Calculated properties

formula, case, method, remark, greatest recoil energy of any of the slab's C atoms [eV]
graphite(0001), "one impact of a neutral 5 eV Ar atom, incident at 60° from the normal, on a line that passes 1.80 Å from C at the top and 0.95 Å from C at the top, slab at 0 K", r²SCAN molecular dynamics, "the total energy wasn't well conserved; one trajectory, not a mean", 0.21